When In solute atom at an Al lattice site, coherent TB on (111), in Al (space group Fm-3m, no. 225) (relative to its site in the bulk) is calculated with PBEsol on rescaled r²SCAN geometries (VASP) (remark: not checked against measurements), the E$_{site}$ at d = 0.0 Å from the fault center (hexagonal layer) is -0.051 eV and the E$_{site}$ at d = 2.3 Å from the fault center (cubic layer) is -0.004 eV.
When F_O in a-InGaZnO$_{4}$ (cooling rate 270 K/ps) (at an O site originally bonded to Ga at 1.80 Å, In at 2.16 Å, In at 2.17 Å) is calculated with HSE06 (relaxed in HSE06) (remark: a learned potential made the glass; not checked against measurements; one site in one model), the transition level ε(+/-) measured down from the CBM is -0.20 eV.
We ran HSE06 hybrid DFT on scandium-doped wurtzite AlN (33.3% of cation sites) with dopants filling consecutive basal planes in turn (stress-free, Al32Sc16N48 cell) (remark: the same calculation in r2SCAN+rVV10 missed its lab check) and found that its thickness coupling coefficient kt² is 9.2 %.
We ran r2SCAN meta-GGA on NTa$_{2}$ (space group P-3m1, no. 164) (remark: not checked against measurements) and found that its combined area of the spin-up and spin-down Fermi surfaces is 31.6 Å⁻², its mean Fermi velocity v$_{F}$ is 7.94 ×10⁵ m/s and its density of states at the Fermi level is 0.374 states/(eV atom).
We ran harmonic transition-state theory on RPBE//rev-vdW-DF2 on the reaction Rh(acac)2* → Rh(CH3C(O)CC(CH3)O)(acac)* + H* on Al/Rh-terminated RhAl(110) (acac: acetylacetonate) (remark: the barrier may be far too high, as the path may not begin at the reactant's lowest pose) and found that its decadic logarithm of the forward rate coefficient in s⁻¹ at 200 °C is 12.2, its decadic logarithm of the forward rate coefficient in s⁻¹ at 300 °C is 12.6, its decadic logarithm of the forward rate coefficient in s⁻¹ at 400 °C is 13.0 and its 300 °C reverse rate constant per site at unit coverages, log10(k/s⁻¹) is 0.9.
We ran optB88-vdW//rev-vdW-DF2 on HCl* + * → Cl* + H* on Si-terminated CoSi$_{2}$(111), with * a surface site (remark: not checked against measurements) and found that its reaction energy relative to isolated adsorbed species, without coadsorbate interactions is -1.01 eV.
When the reaction Al(C2H5)(EtCp)* → Al(EtCp)* + C2H5* on Al/Ir-terminated IrAl(110) is calculated with r²SCAN+rVV10//rev-vdW-DF2 (remark: this method puts whole depositions too far uphill), the reaction energy relative to isolated adsorbed species, without coadsorbate interactions is 0.33 eV.
We ran r²SCAN ΔSCF on r²SCAN+rVV10 geometries on a C atom (bonded to 3 H and C; C-C 1.52 Å) of intact adsorbed acetylacetone (enol) on pristine (0001) facet of β-phase Si$_{3}$N$_{4}$ (coverage 0.67 per nm²) (remark: not checked against measurements; the surface is metastable, as it has a lower form; at best metastable, as a reacted form is lower) and found that its C 1s XPS chemical shift vs. C bonded to 3 H and one C (1.49 Å bond to its heavy neighbor) in gaseous acetylacetone is -0.47 eV, its initial-state part of the C 1s shift (relative to C bonded to 3 H and C in gaseous Hacac, 1.49 Å from its heavy neighbour) is 0.85 eV and its final-state (screening) part of the C 1s shift (relative to C bonded to 3 H and C in gaseous Hacac, 1.49 Å from its heavy neighbour) is -1.32 eV.
When an O atom (neighbours Zn at 1.91 Å (which has 3 O), Zn at 1.98 Å (4 O), Zn at 1.98 Å (4 O), Zn at 2.07 Å (4 O); 3.52 Å from the defect) at an O vacancy (charge +1; the missing O was bonded to 1 In and 2 Zn; nearest metals Zn at 1.9 Å, Zn at 1.9 Å, In at 2.3 Å, Zn at 2.8 Å and Zn at 3.1 Å) in amorphous In-Ga-Zn-O (In:Ga:Zn = 5:1:6) is calculated with LAK on r²SCAN geometries (remark: a learned potential made the glass; it may ionize in a larger cell; this form is never the stable one in HSE06), the integrated s spin density within the atom's PAW sphere is 0.003 electrons and the p contribution to the atom's net spin in its projector augmented-wave (PAW) sphere is 0.033 electrons.
We ran HSE06 + one-dimensional multiphonon theory on bismuth incorporated on the hafnium sublattice in baddeleyite-type HfO$_{2}$ (net spin 0 μB at charge +1 and 1 μB at charge 0) (remark: one charge is never the lowest (negative U); other routes probably dominate; such values missed their lab check badly, and real capture can be far faster) and found that its direct multiphonon electron capture cross-section at 300 K, charge state +1 is 8.7e-24 cm², its direct multiphonon electron capture cross-section at 150 K, charge state +1 is 2.2e-24 cm², its direct multiphonon electron capture cross-section at 450 K, charge state +1 is 9e-23 cm², its nonradiative electron capture coefficient at 300 K, direct multiphonon emission, for a center initially in charge state +1 is 8.2e-17 cm³/s and its activation energy of the electron capture cross-section near 300 K, charge state +1 is 0.11 eV.
When W on In's site near the interface of amorphous HfO2 on amorphous In3GaZn2O8 (1.3 Å into the amorphous In3GaZn2O8 from interface 1) is calculated with r2SCAN meta-GGA (remark: one site in one model; a metastable level in HSE06; the glass itself may hold the carrier; includes a wider rearrangement of the stack; the same calculation in HSE06 missed its lab check), the thermodynamic charge-state transition energy (+2/+1) measured from the valence band top of amorphous In$_{3}$GaZn$_{2}$O$_{8}$ is 0.88 eV.
We ran HSE06 on r²SCAN+rVV10 geometries on the 2H polytype of MoS$_{2}$ (P63/mmc) with nitrogen replacing 6.25% of the sulfur (2.3×10²¹ dopant atoms per cm³) (bulk layered crystal, periodic array of neutral dopants, at the undoped r2SCAN+rVV10 lattice, no spin-orbit coupling) (remark: not checked against measurements; its carriers are neither clearly free nor bound) and found that its energy of the conduction valley at K relative to the band edge (undoped host) is 0.003 eV and its change on doping in the energy of the conduction valley at K relative to the band edge is -0.282 eV.
We ran B2GP-PLYP-D3(BJ)//ωB97X-D3(BJ) on dissociative electron attachment to gas-phase SiH$_{2}$FI yielding SiH$_{2}$I⁻ + F (remark: not checked against measurements) and found that its thermodynamic energy threshold E$_{thr}$ at 0 K is 4.29 eV.
We ran optB88-vdW//rev-vdW-DF2 on CH$_{2}$CO adsorbate on Ni-terminated δ-Ni$_{2}$Si(100) (lattice axes b < a < c) (remark: the same calculation in rev-vdW-DF2 missed its lab check) and found that its adsorption energy, with more negative values meaning stronger binding is -1.34 eV and its ΔE$_{f}$ (vs. CH$_{4}$(g), H$_{2}$O(g), H$_{2}$(g)) is 2.44 eV.
When zinc blende AlN doped with 33.3% Er on the cation sites (stress-free, one quasi-random Al32Er16N48 cell) is calculated with HSE06 on r²SCAN+rVV10 geometries (remark: this method missed its lab check; 4f levels left out), the theoretical band gap (counting any defect levels) is 3.79 eV.
We ran r²SCAN + T-matrix and Boltzmann transport on scandium incorporated on the magnesium sublattice in MgO (space group Fm-3m, no. 225) (charge +1, no free-carrier scattering, 1e20 defects/cm³) (remark: this method missed its lab check on dopants that give free carriers) and found that its average defect scattering rate of 2 THz phonons from mass contrast alone is 0.072 ns⁻¹, its average defect scattering rate of 3 THz phonons from mass contrast alone is 0.45 ns⁻¹, its average defect scattering rate of 4 THz phonons from mass contrast alone is 2.0 ns⁻¹, its average defect scattering rate of 6 THz phonons from mass contrast alone is 34 ns⁻¹, its average defect scattering rate of 8 THz phonons from mass contrast alone is 51 ns⁻¹ and its average defect scattering rate of 12 THz phonons from mass contrast alone is 14 ns⁻¹.